Computed values

Within DFT-HSE06, B$_{7}$CNb$_{4}$ [P$\bar{6}$m2] is found to have an E$_{f}$ of -0.6 eV per atom.
NbPRh [Pnma] was studied in RPA@r²SCAN, where its E$_{f}$ equals -0.9 eV per atom.